HSE06 on r2SCAN geometries gives an O atom (bonded to 2 In and 1 Ga at 1.83 to 2.19 Å) in low-density non-crystalline InGaZnO4 (mass density 5.24 g/cm³) (sample 1, generated by quenching, no defect introduced) (remark: such values missed their lab check; a learned potential made the glass) a quadrupole coupling C_Q of ¹⁷O of 5.28 MHz.